baddeleyite (ZrO2), Mg substitutional on Zr (Mg_Zr), overall spin moment 1 μB when the defect charge is -1, 0 μB when it is -2 by DD-r2SCAN (remark: one charge is never the lowest (negative U); from an extrapolated curve; such values missed their lab check) -> Franck–Condon energy E_FC in final charge state -1, from the ground-state geometry of initial charge state -2 1.32 eV, Huang–Rhys factor S for relaxation in charge state -1 from the geometry of charge state -2 31
Ru at the Σ5 (310)[001] symmetric tilt grain boundary in bcc W, substituted for W, areal solute concentration 6.3 atoms/nm² by LAK + Landauer transport (remark: the same calculation in r2SCAN missed its lab check on pure metals' clean boundaries; the solute changed the boundary's structure; the functionals differ widely on the added resistance; may not be converged) -> solute-induced increase in specific grain boundary resistance 0.21 fΩ m², Sharvin-corrected specific resistance 1.50 fΩ m², average electron reflection coefficient 53.4 %, Landauer conductance per unit cross-sectional area 0.3567 ×10¹⁵ S/m²
lone Pd ad-atom directly on TaC(100), with no layer in between by r2SCAN+rVV10 -> shortest interatomic distance to C at the equilibrium adsorption site (lowest in energy) 1.97 angstrom, adatom height at the lowest-energy site, relative to the outermost atom of the clean surface 1.83 angstrom, net atomic charge from Bader analysis at the most stable site -0.30 e, absolute Hirshfeld spin moment of the adatom at its most stable site 0.00 μ_B
Si(100)-(2×1) with one F on each dimer atom and adsorbed N2, molecular adsorption, coverage 0.85 nm⁻² by r2SCAN+rVV10 -> Bader charge on the adsorbate (net, positive for electron loss) 0.00 e, VL shift upon adsorption -0.03 eV
α-cristobalite SiO2(101) with 4.9 NH2 per nm², etch step (*O)SiF3 + Cl2(g) → *OCl + SiClF3(g) (Cl2 breaking the last Si-O back bond; once the site has reacted with 2 HF), 1.63 nm² cell by HSE06-D3(BJ)//r2SCAN+rVV10 with a CCSD(T) cluster correction (remark: r2SCAN+rVV10 missed its lab check on barriers; a lower path may exist; the surface is metastable, as it has a lower form) -> E_a (from the adsorbed state) 3.73 eV, E_TS (relative to separated reactants) 3.29 eV, energy barrier for the back reaction from the adsorbed product complex 1.97 eV
alpha-Al2O3 [R-3c, No. 167], pair made of a Mg substitutional on Al and a F substitutional on O (Mg_Al–F_O), charge +1, spin 1/2, about C1 symmetry, nucleus: Al with 6 O at 1.83 to 1.98 Å, 1.88 Å from the atom with the most spin by HSE06 (remark: HSE06, which gave the structure, may spread the hole too far) -> ²⁷Al C_Q -2.20 MHz, electric field gradient asymmetry parameter 0.23, site spin magnetisation (Voronoi-cell integration) -0.008 electrons, integrated s spin density inside the atomic PAW sphere -0.003 electrons, PAW-sphere p spin population of the atom -0.005 electrons, d contribution to the site's PAW-sphere spin magnetisation -0.002 electrons
amorphous In-Ga-Zn oxide (In:Ga:Zn = 3:2:1), O atom (bonded to 2 Ga and 1 Zn; 3.80 Å from the defect) at interstitial H (charge -1; as H on metal; nearest metals In at 1.8 Å, In at 1.9 Å, In at 2.7 Å, In at 3.0 Å and Zn at 3.2 Å) by LAK on r2SCAN geometries (remark: such values missed their lab check; a learned potential made the glass; usually not the lowest form at this charge) -> C_Q(¹⁷O) 5.16 MHz
SiF3 adsorbed on (112)-oriented, Si-terminated tetragonal WSi2 after predeposition of 14.5 Si atoms per nm², in-plane cell area 1.24 nm² by rev-vdW-DF2 (remark: an adsorbed state may be short-lived; the search may have missed a lower arrangement of the layer) -> shortest Si(adsorbate)–Si(surface) bond length 2.34 angstrom, d(F–Si) in the adsorbate 1.60 angstrom